Within rev-vdW-DF2, a Li substitutional on Mg (12-fold site) in Mg$_{8}$LaZn$_{4}$ (C2/m) (1 out of 16) (remark: doubtful) is found to have a DOS within ~0.4 eV of E$_{F}$ of 0.375 states/eV per atom.
Within r2SCAN+rVV10, rhombohedral Ni$_{3}$C is found to have a DOS within ~0.4 eV of E$_{F}$ of 0.574 states/eV per atom.
An Y substitutional on Tb in TbAl$_{2}$ (Fd-3m) (1 out of 8) was studied in DFT-HSE06, where its DOS within ~0.4 eV of E$_{F}$ equals 0.723 states/eV per atom, its spin polarisation near the Fermi level equals -53.12 %, its total magnetic moment per cell equals 44.9 Bohr magnetons and its highest spin magnetic moment among all atomic sites equals 6.256 Bohr magnetons.
A neutral Y vacancy (next to 6 S) in Y$_{3}$SeS$_{2}$ (P-3m1) (supercell of 24 atoms) was studied in DFT-r2SCAN, where its DOS within ~0.4 eV of E$_{F}$ equals 0.399 states/eV per atom.
CaAu$_{5}$Ga (I-4m2) was studied in revTPSS, where its DOS within ~0.4 eV of E$_{F}$ equals 0.352 states/eV per atom.
PdNiCuIn$_{2}$ (P3m1) was studied in mBEEF, where its DOS within ~0.4 eV of E$_{F}$ equals 0.456 states/eV per atom.
Within DFT-r2SCAN, Zr substituting for La (14-fold site) in La2In3Al (Fmmm) (1 in 12) is found to have a DOS within ~0.4 eV of E$_{F}$ of 0.495 states/eV per atom.
Sc$_{4}$RuCo (I422) was studied in DFT-PBEsol, where its DOS within ~0.4 eV of E$_{F}$ equals 1.024 states/eV per atom.
Within r2SCAN+SOC, Sr$_{3}$Ir$_{4}$Ga$_{4}$ (I-42m) is found to have a DOS within ~0.4 eV of E$_{F}$ of 0.511 states/eV per atom.
CoNi$_{2}$Ir (P4/mmm) was studied in DFT-PBEsol, where its DOS within ~0.4 eV of E$_{F}$ equals 1.340 states/eV per atom, its spin polarisation near the Fermi level equals -35.11 % and its highest spin magnetic moment among all atomic sites equals 1.798 Bohr magnetons.
Within DFT-HSE06, Mg substituting for Pd in PdNiGe (P4/nmm) (1 in 8) is found to have a DOS within ~0.4 eV of E$_{F}$ of 0.305 states/eV per atom.
A Ru substitutional on Ir (site 1 of 3) in La$_{2}$Ir$_{4}$InGa$_{3}$ (P-4m2) (x_Ru = 5%) was studied in HSE12s, where its DOS within ~0.4 eV of E$_{F}$ equals 0.361 states/eV per atom.
A neutral interstitial H atom in TiMo$_{3}$C$_{2}$N$_{2}$ (P3m1) (supercell of 32 atoms) was studied in DFT-r2SCAN, where its DOS within ~0.4 eV of E$_{F}$ equals 0.297 states/eV per atom, its spin polarisation near the Fermi level equals -9.46 %, its total magnetic moment per cell equals 2.264 Bohr magnetons and its highest spin magnetic moment among all atomic sites equals 0.373 Bohr magnetons.
Ta$_{2}$RuFe$_{3}$ (P6$_{3}$/mmc) was studied in DFT (LDA), where its DOS within ~0.4 eV of E$_{F}$ equals 1.443 states/eV per atom, its spin polarisation near the Fermi level equals -3.58 % and its highest spin magnetic moment among all atomic sites equals 0.481 Bohr magnetons.
Within DFT-PBEsol, a neutral Pd vacancy (4-fold site) in Pd3CuO6 (Cmmm) (30-atom cell) is found to have a DOS within ~0.4 eV of E$_{F}$ of 0.512 states/eV per atom.
Y substituting for Sr in SrGaSi (I41md) (1 in 10) was studied in DFT-HSE06, where its DOS within ~0.4 eV of E$_{F}$ equals 0.289 states/eV per atom.